Compound & Symmetry & Case & Method & net spin magnetic moment per cell [μB] & Maximum atom-resolved spin moment [μB] \\
\hline
LiCl & P6₃/mmc & neutral interstitial H atom, 48-atom supercell & WC & 1 & 0.215 \\
Ba₂Bi₂O₂Se₃ & C2/m & substitutional Sn on the Bi site, on 1 of 6 sublattice sites & r²SCAN+D3(BJ)-ATM & 1 & 0.110 \\
LiFeO₃ & R3̄ & neutral interstitial H atom, 40-atom supercell & r2SCAN & 1 & 2.508 \\
RbSO₂H & C2/m & neutral Rb monovacancy (10-fold site), 40-atom supercell & r2SCAN & 1 & 0.295 \\